Computed values

We ran r²SCAN on Mn substituting for Hf in Hf2NiAl3 (space group R-3m) (1 in 8) (remark: doubtful: the run may have ended in a false, metastable or unconverged electronic or spin state) and found that its density of electronic states g(E) within roughly 0.4 eV on either side of the Fermi level is 0.648 states/eV per atom, its net μ_spin per cell is 0.089 μB and its maximum atom-resolved spin moment is 0.017 μB. When cubic MoPtNi4 (space group F-43m, no. 216) is calculated with GGA-PBEsol, the density of electronic states g(E) within roughly 0.4 eV on either side of the Fermi level is 1.000 states/eV per atom. When a neutral Cl monovacancy (next to 1 Fr and 5 Tl) in tetragonal FrTl2Cl3 (space group I4/mmm, no. 139) (simulation box of 30 atoms) is calculated with r²SCAN+rVV10, the net μ_spin per cell is 1 μB and the maximum atom-resolved spin moment is 0.223 μB. We ran OFR2 on a neutral vanadium monovacancy in hexagonal V2WB6 (space group P6/mmm, no. 191) (27-atom cell, chemical potentials of the pure elements) (remark: doubtful: it includes the strain energy of another functional's geometry) and found that its defect formation energy is 1.09 eV. We ran LAK on the (100) orthorhombic GaAlSb2 surface (space group Pmn2_1, no. 31) (17.3-Å-thick slab) and found that its IP is 4.80 eV. We ran PET-MAD-S 1.6 (machine-learned potential) on cubic SrTl3 (space group Pm-3m, no. 221) and found that its cell volume per atom is 30.3 Å³/atom. When neutral antisite Ga on the In sublattice in orthorhombic InGa3N4 (space group Pmm2, no. 25) (32-atom cell, chemical potentials of the pure elements) is calculated with r²SCAN, the defect formation energy is -1.21 eV. We ran r²SCAN on the (110) surface of Y4AuAl3 (space group P4/mmm) (7.6 Å film) and found that its work function is 3.65 eV. We ran HSE on trigonal TlCoBiCl6 (space group P312, no. 149) and found that its heat of formation is -1.15 eV/atom. We ran HSE on the (010) monoclinic Y6SbTe3S2 surface (space group C2/m, no. 12) (18.5-Å-thick slab) (remark: doubtful: it includes the strain energy of another functional's geometry) and found that its surface energy per unit area is 0.94 J/m². When a neutral N vacancy in CuH3NCl (space group I213) (48-atom cell) is calculated with r²SCAN, the net μ_spin per cell is 1 μB and the maximum atom-resolved spin moment is 0.134 μB. We ran r²SCAN on the (100) surface of Ti2NbGe2 (space group P4/mbm) (10.2 Å film) and found that its surface energy per unit area is 2.42 J/m². We ran PBEsol+DMFT on a sheet of AgCrP2S6 (space group P2/c) (1 layer) (remark: not the ground state) and found that its largest persistent d-electron local moment in the paramagnet is 3.142 μB and its largest instantaneous d-shell magnetic moment is 3.349 μB. We ran LDA on Cu incorporated on the Ag sublattice in tetragonal silver lanthanum molybdate (LaAgMo2O8) (space group I-4, no. 82) (on 1 of 4 sublattice sites) (remark: doubtful: it includes the strain energy of another functional's geometry) and found that its substitution energy is 0.31 eV. We ran HSE on the (110) orthorhombic VGaO3 surface (space group Cmcm, no. 63) (9.0-Å-thick slab) (remark: not the ground state; doubtful: the cell's symmetry or starting geometry may have kept it from a lower structure) and found that its IP is 6.19 eV. We ran HSEsol on Ga incorporated on the Ge sublattice (site 3 of 3) in orthorhombic Ca5Ge3O (space group Fmmm, no. 69) (on 1 of 12 sublattice sites) and found that its density of electronic states g(E) within roughly 0.4 eV on either side of the Fermi level is 0.373 states/eV per atom.